chalcopyrite CaGeN2 was studied in hybrid DFT (HSE06), where its calculated smallest direct band-gap energy E_g,dir equals 4.03 eV and its calculated band gap with SOC equals 4.03 eV.
orthorhombic holmium aluminate was studied in r2SCAN+U, where its bulk modulus B_0 equals 216 GPa.
Y4SbTe3 in I4/mmm, No. 139 was studied in r2SCAN+rVV10, where its shear modulus G equals 32 GPa and its modulus of elasticity in tension equals 83 GPa.
The (1 0 4) surface plane of La2Ni4AlSi3 in P-4m2, No. 115 (spin-restricted) was studied in DFT (r2SCAN), where its surface energy γ equals 1.50 J m-2.